First-principles data

1. sublimation Al2(C7H13N2)2(Me)4(s) → Al2(C7H13N2)2(Me)4(g) (C7H13N2 has SMILES CC(C)[N-]C1=NCCC1), molecular solid, P21/c, 2 f.u. per primitive cell: rev-vdW-DF2 (remark: this method missed its lab check on differences between like compounds) zero-point energy contribution to the sublimation enthalpy -4.8 kJ mol⁻¹
2. ruthenium metal (No. 194), randomly located nitrogen interstitial defects (N_i), 6.2 defects per 100 lattice sites, static lattice, directionally averaged: r2SCAN + Kubo-Greenwood on PBEsol geometries (remark: not checked against measurements) residual (zero-temperature) resistivity 32.3 μΩ·cm, ratio of residual resistivity ρ$_0$ to defect content 5.2 μΩ cm per % of sites
3. amorphous Si3N4 with 4.3 NH2 and 4.3 NH per nm², reaction [C4H7O2]* + Ru(EtCp)2 → EtCp* + [C4H7O2]Ru(EtCp) (Ru(EtCp)2 = bis(ethylcyclopentadienyl)ruthenium) at a full inhibitor layer of butanoic acid (bound by nPrCOOH + NH2* → C4H7O2* + NH3; 4.3 per nm²), 1.16 nm² cell: HSE06-D3(BJ)//r2SCAN+rVV10 (remark: not checked against measurements; from a constrained structure, not a true saddle; its edge-sharing tetrahedra may be unusually reactive; one patch of a glass that a learned potential made; the slab has a lower form) E$_{TS}$ relative to the separated reactants 7.86 eV, activation barrier from the adsorbed state 8.68 eV
4. amorphous In-Zn oxide (In:Zn = 1:1), O atom (bonded to 3 In; 2.49 Å from the defect) at interstitial H (charge +1; as a hydroxyl; nearest metals Zn at 2.5 Å, Zn at 2.5 Å, In at 2.8 Å, In at 2.9 Å and In at 3.1 Å): r2SCAN meta-GGA (remark: not checked against measurements; a learned potential made the glass; without the cell's charged background, about 0.2 eV higher per unit of positive charge; with the core hole its sign may differ) O 1s XPS binding energy shift (initial-state approximation) referenced to the mean of all O sites in the defect-free film 0.06 eV, O 1s binding energy shift in the initial-state approximation, relative to the same atom without the defect -0.17 eV
5. amorphous InGaZnO4 (cooled at 270 K/ps), O atom (bonded to 1 In, 1 Ga and 1 Zn; 2.85 Å from the defect) at an O vacancy holding one H (charge +1; as H on metal; the missing O was bonded to 2 In and 2 Zn; nearest metals Zn at 1.7 Å, Zn at 2.0 Å, In at 2.1 Å, In at 3.0 Å and In at 3.5 Å): LAK on r2SCAN geometries (remark: such values missed their lab check; a learned potential made the glass) NQCC C_Q for ¹⁷O 4.59 MHz
6. a-In–Ga–Zn–O with cation ratio In:Ga:Zn = 4:1:1, O atom (of those within 4 Å) whose 1s level changes most at an O vacancy (charge +2): LAK with a full core hole on r2SCAN geometries (remark: such values missed their lab check; a learned potential made the glass; some sites include a lasting rearrangement of the glass) O K-edge XAS onset shift vs. the same atom without the defect (mean of the 3 sites with 2 In and 1 Ga nearest neighbors) -0.38 eV, shift of the onset of the O K-edge absorption (relative to the same atom without the defect, mean over the 3 sites where it's bonded to 2 In, 1 Ga and 1 Zn) -0.43 eV, shift of the onset of the O K-edge absorption (relative to the same atom without the defect, mean over the 3 sites where it's bonded to 3 In) -0.21 eV, ⟨ΔE$_{centroid}$⟩ (O K-edge XAS, same atom with defect minus without, mean over 16 sites) -0.08 eV, ΔE$_{centroid}$ (O K-edge XAS, same atom with defect minus without, min over 16 sites) -0.40 eV, shift in the center of gravity of the O K-edge absorption spectrum relative to the same atom in the defect-free structure, highest value among 16 sites 0.73 eV
7. amorphous In-Ga-O with In:Ga = 1:2, O atom (bonded to 1 In and 2 Ga; 2.91 Å from the defect) at interstitial H (charge -1; as a hydroxyl; nearest metals Ga at 2.5 Å, In at 2.6 Å, Ga at 2.6 Å, In at 2.8 Å and Ga at 2.9 Å): r2SCAN meta-GGA (remark: such values missed their lab check; a learned potential made the glass; metals trap two of the electrons, and in HSE06 such forms are almost never as stable as charge +1; includes a lasting rearrangement of the glass) NQCC C_Q for ¹⁷O 4.76 MHz, EFG asymmetry parameter η 0.68
8. CF$_3$⁺ + HOCO dissociation channel of isolated CF$_3$COOH⁺, parent molecule: trifluoroacetic acid: ωB97M-V//ωB97X-D3(BJ) (remark: not checked against measurements) dissociation energy at 0 K 1.45 eV
9. wurtzite ZnO (P63mc), vacancy of Zn, net spin 2 μB at charge 0 and 1 μB at charge -1: HISS (remark: this method missed its lab check) ε(0/−) − E$_v$ 1.27 eV, E$_c$ − ε(0/−) 2.19 eV
10. gaseous PPhCl2, name: dichloro(phenyl)phosphine: binary-encounter-Bethe (BEB) theory on Hartree-Fock orbitals with an ωB97M-V threshold (remark: not checked against measurements) k$_{iz}$ (Maxwellian, T$_e$ = 2 eV) 5.5e-16 m³/s, k$_{iz}$ (Maxwellian, T$_e$ = 3 eV) 4.4e-15 m³/s, k$_{iz}$ (Maxwellian, T$_e$ = 5 eV) 2.8e-14 m³/s, k$_{iz}$ (Maxwellian, T$_e$ = 10 eV) 1.5e-13 m³/s
11. elementary step Al(CH$_3$)$_2$ClF* → Al(CH$_3$)ClF* + CH$_3$* on IrAl(110) with mixed Al/Ir termination: rev-vdW-DF2 (remark: this method missed its lab check; the saddle has no imaginary mode on a rigid slab; the barrier may be too low, as DFT didn't follow the whole path; the top lies below the separated reactants or products) barrier height from the adsorbed reactant to the transition state -0.02 eV
12. Al adatom on the Al/Li-terminated L1_2 Al$_3$Li(111) surface, terminating atoms displaced, lowest energy found at the periodicity of the truncated bulk: r2SCAN meta-GGA (remark: not checked against measurements; its lowest form is Al on Li's site plus Li adatom; this form of the face wouldn't be stable in equilibrium) hop-rate prefactor along [10$\bar{1}$] (Vineyard, harmonic approximation) 14 THz, magnitude of the imaginary frequency at the saddle point, along [10$\bar{1}$] 2.6 THz
13. gas-phase dissociation CuCp(CNMe) → CuCp + CNMe, CNMe: methyl isocyanide: B2GP-PLYP-D3(BJ)//ωB97X-D3(BJ) (remark: not checked against measurements) bond dissociation energy at 0 K 2.37 eV
14. an extra Cu atom in amorphous As2Se3, charge 0, mean over cells' lowest sites: DD-PBE0 on r2SCAN geometries (remark: not checked against measurements; a learned potential made the glass; the guest binds to a flaw of the glass in some cells) solution energy with a gas-phase Cu atom as reference -3.13 eV
15. one F atom replacing one O atom in amorphous In-Zn oxide (In:Zn atomic ratio 2:1), Q = +1, fluoride ion, CN = 3, r(In–F) = 2.26/2.33/2.34 Å: r2SCAN meta-GGA (remark: a learned potential made the glass) highest harmonic vibrational frequency of the defect atoms (host fixed) 289 cm^-1, Bader partial charge on that fluorine -0.81 e
16. the gas-phase ion-pair formation e⁻ + AlMe2F → AlMe2⁺ + F⁻ + e⁻: r2SCAN-D4//ωB97X-D3(BJ) (remark: not checked against measurements) thermochemical threshold E$_{th}$(0 K) 9.76 eV
17. α-aluminum oxide (No. 167), substitutional zinc impurity at the aluminum site (Zn$_{Al}$): r2SCAN with HSE06 band edges + a polaron self-interaction correction (remark: may be too deep; the host's gap may be too narrow; this method missed its lab check) ε(0/−) − E$_v$ 2.03 eV, E$_c$ − ε(0/−) 6.08 eV
18. α-quartz silicon dioxide (No. 154), substitutional platinum impurity at the silicon site (Pt$_{Si}$), charge 0, spin 1, about C2 symmetry, nucleus: O with 2 Si at 1.61 to 1.62 Å, 4.22 Å from the atom with the most spin, mean of 2 alike: r2SCAN on HSE06 geometries eQV_zz/h at the ¹⁷O nucleus -4.58 MHz, atomic spin population (Voronoi partitioning) 0.019 electrons
19. gas-phase reaction Nb((CH3)3CN)(N(CH3)2)3 → NbH((CH3)3CN)(N(CH3)2)2 + CH3NCH2: rev-vdW-DF2//PBE0-D3(BJ) (remark: the same calculation in ωB97M-V missed its lab check on main-group barriers; the saddle lies below the separated products) ΔH‡(298 K), single step 165.8 kJ mol⁻¹
20. germanium-I, substitutional rhodium atom (Rh$_{Ge}$), total magnetic moment 1 μB for q = 0 and 0 μB for q = -1: HISS (remark: such values missed their lab check) relaxation energy in charge state 0, from the equilibrium geometry of charge state -1 0.20 eV, dimensionless Huang–Rhys coupling constant S for the defect relaxing in charge state 0 from its charge -1 geometry 17, effective phonon energy ħΩ in charge state 0, along the 0/-1 configuration coordinate 12 meV, relaxation energy in charge state -1, from the equilibrium geometry of charge state 0 0.20 eV, dimensionless Huang–Rhys coupling constant S for the defect relaxing in charge state -1 from its charge 0 geometry 17, effective phonon energy ħΩ in charge state -1, along the 0/-1 configuration coordinate 12 meV
21. SiH + rearranged NiPr$_2$⁺ + 2e⁻ channel in the electron ionization of gas-phase SiH(NiPr$_2$): r2SCAN-D4//ωB97X-D3(BJ) (remark: not checked against measurements) thermochemical threshold E$_{th}$(0 K) 9.06 eV
22. clean Cu(111) surface, RuO4 adsorbed on a full inhibitor layer of (dimethylamino)dimethyl(octyl)silane (bound by SiMe2(nOct)(NMe2) → SiC12H28N* + ½ H2; 1.3 per nm²), slab cell with a surface area of 1.48 nm²: transition-state theory on optB88-vdW//r2SCAN+rVV10 (remark: not checked against measurements; with estimated vibrations) Arrhenius parameter E$_a$ of molecular desorption at 250 °C 3.07 eV, log10 k$_{des}$ (k$_{des}$ in s⁻¹) for desorption of the intact molecule at 150 °C -19.6, log10 k$_{des}$ (k$_{des}$ in s⁻¹) for desorption of the intact molecule at 250 °C -12.6, log10 k$_{des}$ (k$_{des}$ in s⁻¹) for desorption of the intact molecule at 350 °C -7.8
23. polar dissociation of gaseous SiCl$_3$(NiPr$_2$) under electron impact (negative ion: SiCl$_3$⁻, positive ion: rearranged NiPr$_2$⁺): ωB97M-V//ωB97X-D3(BJ) (remark: not checked against measurements) thermochemical threshold E$_{th}$(0 K) 6.26 eV
24. clean monoclinic HfO$_2$($\bar{1}$11), ordered monolayer of the carboxylic acid C9H18O2 (R-COOH → RCOO* + H*, R = octyl, H* on a surface anion), grafting density 2.29 molecules/nm², 1 per simulation cell: BEEF-vdW on rev-vdW-DF2 geometries (remark: this kind of calculation missed its lab check; such changes were mostly too negative) change in work function after coating, taken as the vacuum-level step with band bending neglected -1.26 eV